* HfZrW2C4 [C2/m], (010) surface, 7.9 Å film: DFT-r2SCAN surface formation energy 3.05 J/m^2